Simulation summary

According to PBEsol+D3(BJ), the (110) surface of Hg2SSe (I-42d) (8.5 Å film) (remark: doubtful: it includes the strain energy of another functional's geometry) has a γ_surf of 0.42 J/m2.